First-principles data

With rev-vdW-DF2, we obtain for CH₃NC(CH₂)N adsorbed on Al/Cu-terminated θ-CuAl₂(101) a shortest N-Al distance (adsorbate N, surface Al) of 1.93 angstrom, a shortest N-Cu distance (adsorbate N, surface Cu) of 2.14 angstrom, a r(C–C) within the adsorbate of 1.36 angstrom and a length of the longest C-N bond within the adsorbed species of 1.47 angstrom.